Computed values

K2NiF4-type C2S, +1% equibiaxial strain in (100); r2SCAN+D4; calculated smallest direct gap 5.681 eV
Ba2LiAuAs2 (space group P-6m2); HSE06; D(E) averaged from about 0.2 eV below to about 0.2 eV above EF 0.018 states/eV per atom
ZrSn2S4Se2 (space group P3m1), -1.5% [11-20] uniaxial strain; MACE-MPA-0+D3(BJ) (machine-learned potential); lowest optical-branch frequency at the BZ center (negative for an imaginary mode) 22.88 1/cm
LiVS3 (space group P1); r²SCAN; V/N 22.5 A^3/atom